DFT results

r²SCAN gives gamma-TaNO (-1.5% strain applied along the [001] axis) a longest distance from Ta to its first shell of neighbours of 2.331 Å and a mean transverse strain of 0.477 %.